First-principles data

compound	symmetry	system	theory	remark	result
L12 Ni3Ge(311) surface	Pm-3m, #221	6.4 Å film	HSE06 hybrid DFT	-	workfunction 4.59 eV
Fe2CoPt2Ni(110) surface	P4mm, #99	3.7 Å film	PBEsol+DMFT	-	largest persistent d-electron local moment in the paramagnet 2.954 Bohr magnetons; highest instantaneous on-site magnetic moment of the d electrons 3.066 Bohr magnetons
Hf3PtS4Se4	Cm, #8	neutral S vacancy (site 1 of 4), 24-atom cell, from the pure elements	r2SCAN+D3(BJ)	-	defect formation energy 1.97 eV
RbNbCl6(11-20) surface	R-3m, #166	4.8 Å film	r2SCAN+rVV10	-	calculated bandgap energy 2.68 eV
mercury chromite (HgCr2O4)	I4_1/amd, #141	neutral interstitial H, 28-atom cell	r2SCAN meta-GGA	doubtful	cell spin magnetic moment 0.333 Bohr magnetons; maximum site-projected spin moment 2.439 Bohr magnetons
SrCuGe	P-6m2	(11-20) surface, 12.5 Å film	PET-MAD-S 1.6 (machine-learned potential)	-	E_surf 0.97 J m⁻²
PbSe2	I4/mcm	Er substituting for Pb, 1 in 8	DFT (PBEsol)	-	calculated HOMO-LUMO gap 0.000 eV
Sc2SbTe	R-3m, #166	Sc-site Zr, 1 in 14	DFT-LDA	-	electronic density of states near the Fermi level (within about 0.4 eV) 0.556 states/eV per atom
AlTiTaO6(100) surface	P4_2nm, #102	9.2 Å film	r2SCAN meta-GGA	-	VBM depth below vacuum 8.17 eV
Au2Cu3	Immm, #71	-	DFT (PBEsol)	-	cell volume per atom 13.7 A^3/atom
Mg2Zn2Al	-	(100) film, about 13 Å thick (on the ordered crystal's own axes), with Ca for the outermost Mg	r2SCAN meta-GGA	-	workfunction 2.77 eV
Sr5Pd2Sn	Fmmm, #69	neutral Sn-on-Pd antisite, 32-atom cell, from the pure elements	r2SCAN-L	doubtful: it includes the strain energy of another functional's geometry	defect formation energy -0.25 eV